Simulation summary

LaYFe2CGe2 (space group Cm), +0.5% uniaxial strain along [100] / r2SCAN / longest La–X distance (X = first-shell neighbor) 2.723 angstrom / average lateral strain -0.092 %
SrLaCuS₃ (space group No. 63), under uniaxial strain of -0.8% in the [010] direction / r2SCAN / longest La–X distance (X = first-shell neighbor) 2.888 angstrom / average lateral strain 0.219 %
La₄CuO₇ (space group No. 12), at p = 10 GPa / r2SCAN / longest La–X distance (X = first-shell neighbor) 2.752 angstrom / dilatation ΔV/V -6.628 %
La8P4Se2S (space group C2/m), -1.6% uniaxial strain along [010] / r2SCAN / longest La–X distance (X = first-shell neighbor) 3.049 angstrom / average lateral strain 0.239 %